First-principles data

Formula, Space group, Case, Theory, Lattice thermal conductivity κ_L in the c direction at 600 K from the phonon BTE with the r2SCAN functional [W m-1 K-1]
Be2AlNbO6, R-3, temperature: 600, DFT-r2SCAN, 6.19